DFT results

We ran DFT (r2SCAN) on interstitial Fe diffusion in TiSi2 in Fddd (axes a < b < c) (remark: not checked against measurements) and found that its migration barrier in all three dimensions is 1.26 eV and its solution energy at the highest saddle point, relative to bulk Fe is 2.99 eV.

When a cluster of 2 Cu atoms on TiN(111) where the next N layer is replaced in full by F (lowest form found, unreacted with the surface) is calculated with r2SCAN+rVV10 (remark: this method missed its lab check; an idealized termination), the per-atom dissociation energy of the supported cluster into isolated adatoms is 1.18 eV, the E_(N−1) + E_1 − E_N (adsorbed clusters and isolated adatom) is 2.37 eV, the excess energy per atom relative to the bulk metal is 2.74 eV and the E_bind per atom, free-atom reference (positive = stable) is 1.40 eV.

When the elementary step MoO2I2* → MoO2I* + I* on Si-terminated MoSi2(10-11) (hexagonal phase) is calculated with harmonic transition-state theory on optB88-vdW//rev-vdW-DF2 (remark: the same calculation in rev-vdW-DF2 missed its lab check on barriers; the surface itself rearranges; it probably has a faster way to split), the log10(k_rev/s⁻¹) at 300 °C, per site at unit coverages is 7.0.

We ran LAK on r2SCAN geometries on a Zn atom (bonded to 5 O; to 4 O without the defect; 2.40 Å from the defect) at interstitial H (charge -1; as a hydroxyl; nearest metals Zn at 2.4 Å, Zn at 2.5 Å, Ga at 2.5 Å, Ga at 2.8 Å and In at 3.2 Å) in amorphous In-Ga-Zn oxide (In:Ga:Zn = 1:1:4) (remark: such values missed their lab check; a learned potential made the glass; it may ionize in a larger cell; metals trap two of the electrons, and in HSE06 such forms are almost never as stable as charge +1; includes a lasting rearrangement of the glass) and found that its ⁶⁷Zn quadrupolar coupling constant C_Q is 11.8 MHz.

We ran ωB97M-V without VV10//ωB97X-D3(BJ) on gaseous ZrCl4 (name: zirconium tetrachloride) and found that its μ is 0.01 D.

We ran ωB97M(2)//PBE0-D3(BJ) on the gas-phase reaction CuCl(PH3) → CuCl + PH3 (remark: this method missed its lab check) and found that its reaction enthalpy for bond cleavage at 298 K is 189.9 kJ/mol.

When the etch step (*Si)SiF3 → *SiF + SiF2(g) (SiF2 leaving; once the site has reacted with 2 F2) on Si(111) terminated with one F per outermost Si atom (1.15 nm² cell) is calculated with HSE06-D3(BJ)//r2SCAN+rVV10 (remark: r2SCAN+rVV10 missed its lab check on barriers; an adsorbed atom starts beneath the surface; the saddle may be that of another motion), the E_a is 2.02 eV, the barrier for the reverse step, starting from the adsorbed products is 0.49 eV and the effective activation energy E_a,eff (largest uphill climb from any state to a later one, desorption included) is 2.02 eV.

When gaseous TiCl2(NH2)2 (name: diamidodichlorotitanium) is calculated with ωB97M-V without VV10//ωB97X-D3(BJ) (remark: not checked against measurements), the average static electronic dipole polarizability is 12.7 Å³.

When gaseous AgS (name: silver monosulfide) is calculated with CCSD(T)//ωB97X-D3(BJ) (remark: not checked against measurements), the vertical ionization potential is 8.43 eV, the adiabatic IE is 8.38 eV, the vertical first electron affinity is 2.03 eV, the adiabatic electron affinity is 2.04 eV and the VDE of the anion is 2.05 eV.

When a C atom (in C5H7O2; bonded to O and 2 C; one of 2 alike) of reacted acetylacetone (enol) (split into C5H7O2 (on Al) and H (on O)) on bare, unpassivated (0001) surface of the α polymorph of Al2O3 (coverage 0.73 per nm²) is calculated with r2SCAN on r2SCAN+rVV10 geometries (remark: other products may be lower), the ground-state Bader charge of C is 0.70 e and the spread of the C 1s initial-state shifts across like atoms (highest minus lowest) is 0.10 eV.

We ran r2SCAN + spin-orbit coupling + Boltzmann transport with a constant mean free path on LaSn2 in Cmmm (r2SCAN structure, axes a < c < b) (remark: the same calculation in r2SCAN missed its lab check) and found that its apparent carrier conc. n_Hall at 295 K (from magnitude of avg. R_H) is 1.83 ×10²² cm⁻³ and its μ_H(295 K) per nm of mean free path is 1.64 cm²/(V s).

When a Zn atom (bonded to 4 O; 2.78 Å from the defect) (the higher in coupling of 2 such) at an O vacancy holding two H (charge 0; as two H on metals; the missing O was bonded to 1 In and 3 Zn; nearest metals Zn at 1.9 Å, Zn at 2.1 Å, In at 2.1 Å, Zn at 2.8 Å and Zn at 3.3 Å) in amorphous In-Ga-Zn oxide (In:Ga:Zn = 3:1:1) is calculated with DFT (r2SCAN) (remark: such values missed their lab check; a learned potential made the glass), the ⁶⁷Zn quadrupolar coupling constant C_Q is 26.9 MHz and the asymmetry parameter of the nuclear quadrupole interaction is 0.07.

When aqueous-phase [Ni(C5H7O2)(OH)(H2O)3] (octahedral, triplet, ligand bound by 2 carbonyl O; ligand, in any protonation state: acetylacetonate) is calculated with ωB97M-V/SMD//B3LYP-D4 with no outer waters, the HOMO energy level (E_HOMO) is -8.591 eV, the E(LUMO) (may correspond to a diffuse state) is 0.668 eV, the implicit-solvent free energy of solvation is -105.5 kJ/mol and the electric dipole moment is 4.14 D.

We ran hybrid DFT (HSE06) on H_i near the m-HfO2(001)/a-SiO2 interface (2.3 Å into the monoclinic HfO2 from interface 2, bonded to 1 O at charge +1, bonded to 2 Hf at charge -1, Fermi level at the VBM of monoclinic HfO2, against H2 molecules) (remark: one site in one model; not checked against measurements) and found that its E_form(q = 0) is 2.72 eV.

When gaseous ZrHCl (name: chlorohydridozirconium) is calculated with binary-encounter-Bethe (BEB) theory on Hartree-Fock orbitals with an ωB97M-V threshold (remark: not checked against measurements; Hartree-Fock's electronic state may differ from DFT's), the total ionization cross section at an incident electron energy of 8 eV is 0.164 Å², the total ionization cross section at an incident electron energy of 10 eV is 0.614 Å², the total ionization cross section at an incident electron energy of 12 eV is 1.23 Å², the total ionization cross section at an incident electron energy of 15 eV is 2.80 Å², the total ionization cross section at an incident electron energy of 20 eV is 5.08 Å² and the total ionization cross section at an incident electron energy of 30 eV is 7.49 Å².

We ran rev-vdW-DF2 on the reaction Mo(HCl)NCl4* → MoNCl4* + HCl* on Mo/N-terminated β-Mo2N(001) (remark: this method missed its lab check; only an estimate, as no saddle converged) and found that its activation energy from the adsorbed reactant is 0.24 eV.

When the gas-phase reaction AlF3(NH3) → AlF3 + NH3 is calculated with a collision-limit estimate on PBE0-D3(BJ) (remark: not checked against measurements), the upper bound on log10(k∞/s⁻¹) at 200 °C is -1.3, the upper bound on log10(k∞/s⁻¹) at 300 °C is 1.9 and the upper bound on log10(k∞/s⁻¹) at 400 °C is 4.1.

We ran rev-vdW-DF2 on Al(Me-amd)I2 surface species on Al/Co-terminated CoAl(110) (Me-amd: N,N'-dimethylacetamidinate) (remark: this method missed its lab check on binding energies; an adsorbate has partly split) and found that its adsorption Gibbs free energy ΔG_ads(T, p) at T = 200 °C and p = 10 Pa, harmonic approximation is -2.05 eV, its adsorption Gibbs free energy ΔG_ads(T, p) at T = 300 °C and p = 10 Pa, harmonic approximation is -1.76 eV and its adsorption Gibbs free energy ΔG_ads(T, p) at T = 400 °C and p = 10 Pa, harmonic approximation is -1.47 eV.

We ran HSE06 (partly with r2SCAN force constants) + T-matrix and Boltzmann transport on a substitutional Ti impurity at the Si site in 3C-SiC (neutral, 1e20 defects/cm³) (remark: the same calculation in r2SCAN missed its lab check; from a small supercell, whose images affect the defect strongly) and found that its average phonon-defect scattering rate at 2 THz is 0.17 ns⁻¹, its average phonon-defect scattering rate at 3 THz is 1.0 ns⁻¹, its average phonon-defect scattering rate at 4 THz is 4.2 ns⁻¹, its average phonon-defect scattering rate at 6 THz is 83 ns⁻¹, its average phonon-defect scattering rate at 8 THz is 140 ns⁻¹ and its average phonon-defect scattering rate at 12 THz is 49 ns⁻¹.

When B on Si's site next to Ga on Si's site in α-quartz SiO2 in P3221 (charge -1, spin 1/2, about C1 symmetry, nucleus: O with 1 B at 1.53 Å and 1 Ga at 1.91 Å, with the most spin) is calculated with hybrid DFT (HSE06), the p-orbital spin population in the atom's PAW sphere is 0.691 electrons.

When an In atom (neighbours O at 2.07, 2.07, 2.12, 2.18 and 2.21 Å; nearest metal Zn at 3.03 Å; 4.06 Å from the defect) at an O vacancy (charge +1; the missing O was bonded to 2 In, 1 Ga and 1 Zn; nearest metals In at 1.7 Å, Ga at 1.8 Å, Zn at 2.6 Å, In at 2.6 Å and Ga at 3.7 Å) in amorphous oxide with a metal composition of In:Ga:Zn = 1:3:2 is calculated with LAK on r2SCAN geometries (remark: a learned potential made the glass; this form is never the stable one in HSE06), the local s spin magnetization inside the PAW sphere is -0.001 electrons, the p-orbital spin population in the atom's PAW sphere is -0.002 electrons and the spin-up minus spin-down d occupation in the atom's PAW sphere is 0.001 electrons.

We ran ωB97X-D3(BJ) on gaseous FeCl2(CO)3 (name: tricarbonyldichloroiron) (remark: a ground state's spin is unsure) and found that its charge on the Fe atom from Hirshfeld population analysis (HPA) is 0.24 e, its q_Hirshfeld per Cl atom is -0.31 e, its lowest carbonyl ligand Hirshfeld charge q(CO) is 0.12 e, its max. signed Hirshfeld charge on one CO ligand is 0.16 e, its Hirshfeld spin on Fe is 3.56 and its Hirshfeld spin on each Cl is 0.16.

We ran r2SCAN-D4//ωB97X-D3(BJ) on the reaction RuH(CO)2(g) + e⁻ → RuH(CO)⁻(g) + CO(g) (remark: not checked against measurements; a ground state's spin is unsure) and found that its thermodynamic threshold energy at 0 K is 1.21 eV.

When aqueous Si–N bond cleavage in Si(NHSiH3)2(NH2)-NH2 (Si3N4 cluster model) by H2O with the assistance of H3PO4 (3 further explicit waters, etchant at 1 mol/L, associative path) is calculated with r2SCAN-D4/SMD//B3LYP-D4 (remark: this method missed its lab check), the free energy of adduct intermediate IM3 with respect to the isolated reactants at 25 °C is -23.7 kJ/mol, the ΔG(TS4) vs. separated reactants (H transfer, 25 °C) is -29.9 kJ/mol, the ΔG(INT4) vs. separated reactants (adduct, 25 °C) is -37.4 kJ/mol, the ΔG(TS5, Si-O breaking) at 25 °C relative to separated reactants is -7.4 kJ/mol, the Gibbs free energy at 25 °C of adduct intermediate Int5 referenced to the infinitely separated reactants is -52.3 kJ/mol and the G_rel of the 6th TS (Si–N bond scission, T = 25 °C, zero at separated reactants) is -24.2 kJ/mol.

We ran DFT (r2SCAN) on Ge-doped tetragonal ZrO2 (P42/nmc) with 6.25% of the cation sites substituted (clamped to the polar phase's (111) plane at -2% biaxial strain, in its own lowest orientation, one quasi-random Zr30Ge2O64 cell) (remark: not checked against measurements) and found that its shortest lattice parameter of the pseudocubic cell is 5.068 angstrom, its median of the three pseudocubic lattice parameters is 5.073 angstrom and its largest of the three pseudocubic cell lengths is 5.267 angstrom.

We ran binary-encounter-Bethe (BEB) theory on Hartree-Fock orbitals with an ωB97M-V threshold on gaseous Mo(O)H2 (name: dihydridooxomolybdenum) (remark: not checked against measurements; Hartree-Fock's electronic state may differ from DFT's) and found that its maximum total ionisation cross section by electron impact is 6.59 Å² and its E(σ_max) for electron-impact ionization is 78 eV.

When gaseous Ga2(NEt2)2(tBu)2Cl2 (from the crystal with space group P-1, 1 formula unit per primitive cell) is calculated with rev-vdW-DF2, the dipole moment μ is 0.00 D, the lowest ω_harm is 9 cm⁻¹, the average Ga–Cl bond length is 2.232 angstrom, the average Ga–C bond length is 2.008 angstrom and the average Ga–N bond length is 2.043 angstrom.

We ran DFT (r2SCAN) on an O atom (bonded to 1 In, 1 Ga and 2 Zn at 1.90 to 2.19 Å) in amorphous oxide with a metal composition of In:Ga:Zn = 4:2:3 (defect-free, quenched sample 1) (remark: such values missed their lab check; a learned potential made the glass) and found that its electric quadrupole coupling constant C_Q of the O-17 nucleus is 2.71 MHz and its asymmetry parameter of the nuclear quadrupole interaction is 0.73.

We ran RPBE on Mn on Cu's site next to a vacancy of Cu in Cu in Fm-3m (in the lowest form on its migration path) (remark: a rival form or path lies close; the same calculation in PBEsol missed its lab check) and found that its trace of the relaxation volume tensor is -1.1 Å³.

When the initial uptake of tetrakis(dimethylamido)hafnium after the inhibitor pyrrole (100 Pa; a layer with a one-molecule gap in each cell wherever it stays) on bare W(110) against amorphous Si3N4 having 4.3 NH2 and 4.3 NH sites per nm² (precursor at 10 Pa) is calculated with transition-state theory on optB88-vdW//r2SCAN+rVV10 (no better than guessing on published processes) (remark: r2SCAN+rVV10 missed its lab check on sticking probabilities; first steps on ideal surfaces, not a film's selectivity; one patch of a glass that a learned potential made; the slab has a lower form; this approach missed its lab check on selectivity; uptake on Si3N4 is rough; uptake on W(110) may be too low), the lg of the substrate-to-substrate uptake rate ratio, W(110) divided by Si3N4, T = 150 °C is 0.1, the lg of the substrate-to-substrate uptake rate ratio, W(110) divided by Si3N4, T = 250 °C is 0.1 and the lg of the substrate-to-substrate uptake rate ratio, W(110) divided by Si3N4, T = 350 °C is 0.1.

When SrTiO3 perovskite (1 Ti_Sr + 1 Sr vacancy per 4 f.u.) (lowest arrangement found, stress-free, space group P1, pseudocubic axes a ≤ b ≤ c) is calculated with DFT (LDA) (remark: not checked against measurements; omits the quantum motion that keeps real SrTiO3 non-polar; includes local shifts around the defects), the mean Ti polar displacement along the a axis is 0.110 angstrom, the mean polar off-centring of titanium along the b axis is 0.098 angstrom, the site-averaged Ti polar displacement δ_c is 0.458 angstrom and the ionic polarization calculated from formal charges is 72.6 μC cm⁻².

When YCI in C2/m (r2SCAN structure, axes b < a < c) is calculated with r2SCAN + spin-orbit coupling (remark: without dispersion, so weakly bound layers or chains may lie too far apart), the ⟨v_F⟩ is 5.52 ×10⁵ m/s.